DFT results

TaWMoAs₃ (P3m1, no. 156), on the lattice of TaWMoP3
functional: GGA-PBEsol
phonon-limited resistivity at 300 K: 16.1 μΩ cm